DFT results

Within DFT (PBE), CuPdSn8 [C222] is found to have a heat of formation of -0.10 eV per atom.